crystal	space group	case	theory	remark	result
individual In atom on an uncovered ZrN(100) substrate	-	-	transition-state theory on rev-vdW-DF2 with r2SCAN+rVV10's prefactor	the same calculation in r2SCAN+rVV10 missed its lab check on barriers; the program warned about an electronic state	rate per path of hopping in the easiest direction (25 °C) 5300 s⁻¹; rate per path of hopping in the easiest direction (100 °C) 290000 s⁻¹; rate per path of hopping in the easiest direction (250 °C) 2.7e+07 s⁻¹; rate per path of hopping in the easiest direction (400 °C) 3.3e+08 s⁻¹
HCOOH on Mo(110) with 4.5 preadsorbed N(CH₃)₂ per nm²	-	supercell area of 1.12 nm²	optB88-vdW//rev-vdW-DF2	the same calculation in rev-vdW-DF2 missed its lab check on clean surfaces; the layer rearranges into a higher form than its reference, and a lower one may exist	adsorption energy (negative if bound) -1.07 eV; change in adsorption energy from the clean surface (positive if weaker) 0.65 eV
aqueous cleavage of the Si-O bond of Si(CH3)2-O in the ring Si(CH3)2O(SiH2O) (a cluster model of a low-k organosilicate) by F⁻	-	3 additional explicit water molecules, 1 M etchant, associative mechanism	ωB97M-V/C-PCM//B3LYP-D4	this method missed its lab check; the change with temperature is unreliable	log10 of the Eyring rate per bond in s⁻¹ (80 °C, 1 mol/L of etchant) 5.5
HfO₂(-111) (monoclinic, hydroxylated, 2.3 terminal OH nm⁻² + 2.3 bridging OH nm⁻²)	-	C atom (bonded to 3 H and N; one of 8 alike) of intact adsorbed Sn(NMe2)4, θ = 0.76 nm⁻²	r2SCAN ΔSCF on r2SCAN+rVV10 geometries	not checked against measurements; at best metastable, as a reacted form is lower	core-level C 1s binding-energy shift (relative to C bonded to 3 H and N in gaseous Sn(NMe2)4) -0.57 eV; initial-state part of the C 1s shift (relative to C bonded to 3 H and N in gaseous Sn(NMe2)4) 0.28 eV; final-state (screening) part of the C 1s shift (relative to C bonded to 3 H and N in gaseous Sn(NMe2)4) -0.85 eV
orthorhombic Hf0.5Zr0.5O2(100) on amorphous Al2O3	-	Zr atom (bonded to 6 O at 2.12 to 2.29 Å; 2.1 Å from the defect's centre; 1.4 Å into the orthorhombic Hf0.5Zr0.5O2 from the interface) at an O vacancy (charge -1; spin moment 1 μB; at the interface) in a stack	HSE06 ΔSCF	atoms' shifts narrowly missed their lab check; one small model of the interface; the alloy is an ordered stand-in; the mean of any spin-split line	core-level Zr 3d binding-energy shift (relative to the mean line inside the orthorhombic Hf0.5Zr0.5O2 without the defect) -2.40 eV
cubic Y₂O₃	Ia-3, No. 206	vanadium-on-Y substitution, Y site surrounded by 6 O atoms averaging 2.28 Å away, m_tot(q = 0) = 2 μB, m_tot(q = -1) = 3 μB	HISS	such barriers missed their lab check, and real ones can be far lower	classical capture barrier from the configuration-coordinate curves (electron capture at charge 0) 0.05 eV; Marcus capture barrier (electron capture at charge 0) 0.04 eV
OH⁻-mediated Ge–Si bond scission in the SiGe model cluster Ge(OH)F₂-SiH₃ in water	-	3 additional explicit water molecules, 1 M etchant, associative mechanism	ωB97M-V/SMD//B3LYP-D4	this method missed its lab check; the change with temperature is unreliable; ωB97M-V's barriers for Ge and SiGe are far above those from measured etch rates	Gibbs energy barrier at 80 °C (largest rise from the reactants or any minimum reached first) 151.4 kJ/mol; log10 of the Eyring rate per bond in s⁻¹ (80 °C, 1 mol/L of etchant) -9.5
ZnTe (zinc telluride)	F-43m, No. 216	Te monovacancy, M_tot = 0 μ_B at q = +2, M_tot = 1 μ_B at q = +1	DD-r2SCAN	one charge is never the lowest (negative U)	mass-weighted displacement ΔQ between the charge states (+2/+1) 8.92 amu^½ Å; largest displacement of an atom between the charge states (+2/+1) 0.98 Å
periodic bulk crystal of LaCl₃	P63/m	etch reaction LaCl3(s) + 3 Htfac(g) → La(tfac)3(g) + 3 HCl(g) (tfac = trifluoroacetylacetonate)	r2SCAN+rVV10	-	overall reaction energy per atom removed 2.48 eV
zincblende GaAs	F-43m, No. 216	Ga–Te complex (Ga_As–Te_As), charge 0, spin 1/2, about Cs symmetry, nucleus: As with 4 Ga at 2.45 to 2.46 Å, 4.1 Å from the atom with the most spin, mean of 2 alike	HSE06	-	quadrupole coupling eQVzz/h of ⁷⁵As 10.8 MHz; field-gradient asymmetry η 0.52; net spin on the atom (in its Voronoi cell) 0.038 electrons; net s spin on the atom (in its PAW sphere) 0.002 electrons; net p spin on the atom (in its PAW sphere) 0.018 electrons; net d spin on the atom (in its PAW sphere) 0.001 electrons
bare Ti(0001) surface	-	surface Ti atom (bonded to 10 Ti, and to 2 C, 2 O and Mo of the adsorbate; 0.1 Å below the adsorbate-free surface's top heavy atom) beside reacted Mo(CO)6 (split into C4MoO4 (on Ti), C (on Ti), O (on Ti) and CO (on Ti)), θ = 0.84 nm⁻²	r2SCAN ΔSCF on r2SCAN+rVV10 geometries	its lab check passed, but had no case like this; other products may be lower	core-level Ti 2p3/2 binding energy (from the Fermi level, calibrated to one measured line) 453.82 eV; core-level Ti 2p3/2 binding-energy shift (relative to the substrate's own line) 0.09 eV; initial-state part of the Ti 2p3/2 shift (relative to the substrate's own line) -0.07 eV; final-state (screening) part of the Ti 2p3/2 shift (relative to the substrate's own line) 0.16 eV
wurtzite AlN	P63mc	Zn on Al's site next to a vacancy of Al, net spin 3 μB at charge +1 and 2 μB at charge 0	HISS	the same atoms are lower as another defect; the spin is unsure; may be a broken-symmetry spin state; such values missed their lab check	vertical emission energy if radiative (electron capture at charge +1) 4.66 eV; vertical photoionization energy (electron release from charge 0) 6.49 eV; vertical emission energy if radiative (hole capture at charge 0) 0.12 eV; vertical photoionization energy (hole release from charge +1) 1.95 eV
Al(acac)(CH3)2 adsorbed on Al/Cu-terminated θ-CuAl2(101)	-	acac: acetylacetonate	optB88-vdW//rev-vdW-DF2	the same calculation in rev-vdW-DF2 missed its lab check	adsorption energy (negative if bound) -1.31 eV; formation energy (against Al(s), CH4(g), H2O(g) and H2(g)) 3.00 eV
aqueous VO(OH)₂-OVO(OH)₂ + H₃PO₄ reaction (V–O cleavage, V₂O₅ cluster model)	-	with 3 extra explicit water molecules and 1 M etchant, route where the new group first attaches to the metal	r2SCAN-D4/SMD//B3LYP-D4	this method missed its lab check; in ωB97M-V/SMD it lies below a neighboring minimum, so is no barrier from that side; includes the metal's uptake of water; the metal may hold too few waters; forms with a further bridge, which can be much lower, were left out	Gibbs energy of the first transition state relative to the separated reactants (V-O forms, 25 °C) 27.8 kJ/mol
W₅Si₃ (tungsten silicide)	I4/mcm, No. 140	W₅Si₃-type phase, under pure shear stress on (010) along [001]	PBEsol	-	true shear stress (at 1.4% shear strain) 1.54 GPa; true shear stress (at 3.5% shear strain) 3.86 GPa; true shear stress (at 7% shear strain) 7.65 GPa; true shear stress (at 10.5% shear strain) 11.1 GPa; true shear stress (at 14% shear strain) 14.1 GPa; true shear stress (at 17.5% shear strain) 16.3 GPa
elementary step SiCl₄* → SiCl₃* + Cl* on RuSi(110) (CsCl structure, Ru/Si termination) precovered with 12.3 F nm⁻²	-	supercell area of 0.97 nm²	rev-vdW-DF2	this method missed its lab check on clean surfaces' barriers; the layer has a lower arrangement that the search missed; the surface itself rearranges; counts from the reactant's rearranged layer; the top may be too high, as its layer is in a higher form than the reactant's; may include a further rebuilding of the surface; only an estimate, as no saddle converged; DFT didn't follow the whole path	energy of the transition state relative to the gas-phase reactant 2.97 eV